Simulation summary

Formula, System, Theory, Remark, Result
an isolated pair of neutral Ni and Ru atoms, "lowest electronic state found, relative to the separate atoms", scalar-relativistic PBE0, not checked against measurements, interaction energy at a separation of 1.3 Å 23.45 eV; interaction energy at a separation of 1.4 Å 13.50 eV; interaction energy at a separation of 1.5 Å 7.508 eV; interaction energy at a separation of 1.6 Å 3.761 eV; interaction energy at a separation of 1.8 Å -0.322 eV; interaction energy at a separation of 2 Å -1.553 eV
isolated system of one neutral krypton atom and one neutral barium atom, "lowest-energy electronic solution found, vs. two non-interacting atoms", scalar-relativistic CCSD(T), not checked against measurements, interaction energy at a separation of 2.6 Å 1.539 eV; interaction energy at a separation of 2.8 Å 0.835 eV; interaction energy at a separation of 3 Å 0.480 eV; interaction energy at a separation of 3.25 Å 0.269 eV; interaction energy at a separation of 3.5 Å 0.168 eV; interaction energy at a separation of 3.75 Å 0.109 eV
isolated system of one neutral bromine atom and one neutral gold atom, "lowest-energy electronic solution found, vs. two non-interacting atoms", scalar-relativistic CCSD(T), "not checked against measurements; less sure, as one determinant describes the pair poorly", interaction energy at a separation of 0.6 Å 1732.2 eV; interaction energy at a separation of 0.7 Å 995.3 eV
isolated system of one neutral tin atom and one neutral bismuth atom, "lowest-energy electronic solution found, vs. two non-interacting atoms", scalar-relativistic MP2, "not checked against measurements; lacks spin-orbit coupling, which matters here", interaction energy at a separation of 2 Å 2.757 eV; interaction energy at a separation of 2.2 Å -0.524 eV; interaction energy at a separation of 2.4 Å -1.749 eV
isolated system of one neutral oxygen atom and one neutral lutetium atom, "lowest-energy electronic solution found, vs. two non-interacting atoms", scalar-relativistic Hartree-Fock, not checked against measurements, interaction energy at a separation of 0.2 Å 8983.0 eV; interaction energy at a separation of 0.25 Å 5470.7 eV; interaction energy at a separation of 0.3 Å 3551.6 eV; interaction energy at a separation of 0.35 Å 2375.2 eV; interaction energy at a separation of 0.4 Å 1628.7 eV; interaction energy at a separation of 0.45 Å 1149.6 eV
isolated system of one neutral sulfur atom and one neutral cesium atom, "lowest-energy electronic solution found, vs. two non-interacting atoms", scalar-relativistic Hartree-Fock, not checked against measurements, interaction energy at a separation of 2 Å 3.792 eV; interaction energy at a separation of 2.2 Å 1.116 eV; interaction energy at a separation of 2.4 Å -0.381 eV
isolated system of one neutral mercury atom and one neutral bismuth atom, "lowest-energy electronic solution found, vs. two non-interacting atoms", scalar-relativistic Hartree-Fock, "not checked against measurements; lacks spin-orbit coupling, which matters here", interaction energy at a separation of 1.2 Å 184.6 eV; interaction energy at a separation of 1.3 Å 121.7 eV; interaction energy at a separation of 1.4 Å 80.37 eV; interaction energy at a separation of 1.5 Å 53.39 eV; interaction energy at a separation of 1.6 Å 35.76 eV; interaction energy at a separation of 1.8 Å 16.48 eV
isolated system of one neutral tellurium atom and one neutral hafnium atom, "lowest-energy electronic solution found, vs. two non-interacting atoms", scalar-relativistic CCSD(T), "not checked against measurements; lacks spin-orbit coupling, which matters here", interaction energy at a separation of 1.1 Å 190.8 eV; interaction energy at a separation of 1.2 Å 126.2 eV; interaction energy at a separation of 1.3 Å 83.77 eV; interaction energy at a separation of 1.4 Å 56.05 eV; interaction energy at a separation of 1.5 Å 37.82 eV; interaction energy at a separation of 1.6 Å 24.73 eV
isolated system of one neutral sodium atom and one neutral barium atom, "lowest-energy electronic solution found, vs. two non-interacting atoms", scalar-relativistic LDA, not checked against measurements, interaction energy at a separation of 0.5 Å 1142.2 eV; interaction energy at a separation of 0.6 Å 675.6 eV; interaction energy at a separation of 0.7 Å 413.9 eV; interaction energy at a separation of 0.8 Å 254.6 eV; interaction energy at a separation of 0.9 Å 160.9 eV; interaction energy at a separation of 1 Å 106.1 eV
isolated system of one neutral cobalt atom and one neutral platinum atom, "lowest-energy electronic solution found, vs. two non-interacting atoms", scalar-relativistic PBE0, not checked against measurements, interaction energy at a separation of 0.8 Å 419.4 eV; interaction energy at a separation of 0.9 Å 246.0 eV
isolated system of one neutral ruthenium atom and one neutral lead atom, "lowest-energy electronic solution found, vs. two non-interacting atoms", scalar-relativistic ωB97M-V, "not checked against measurements; lacks spin-orbit coupling, which matters here", interaction energy at a separation of 1.1 Å 195.3 eV; interaction energy at a separation of 1.2 Å 128.2 eV; interaction energy at a separation of 1.3 Å 84.37 eV; interaction energy at a separation of 1.4 Å 55.07 eV; interaction energy at a separation of 1.5 Å 35.51 eV; interaction energy at a separation of 1.6 Å 22.45 eV
isolated system of one neutral phosphorus atom and one neutral gallium atom, "lowest-energy electronic solution found, vs. two non-interacting atoms", scalar-relativistic ωB97M-V, not checked against measurements, interaction energy at a separation of 0.5 Å 913.1 eV; interaction energy at a separation of 0.6 Å 517.8 eV; interaction energy at a separation of 0.7 Å 290.5 eV; interaction energy at a separation of 0.8 Å 169.6 eV; interaction energy at a separation of 0.9 Å 104.0 eV; interaction energy at a separation of 1 Å 66.22 eV